compound, space group, case, measured, method, result
NiCoGeSi, P2_1, -, -, LDA, density of states within about 0.2 eV of the Fermi level 0.478 states/eV per atom
B20 MnSi, P2_13, -0.8% biaxial strain in the (001) plane, "unstrained MnSi (P213): band gap 0 eV (a metal, no gap)", PBE, computed band gap 0.0 eV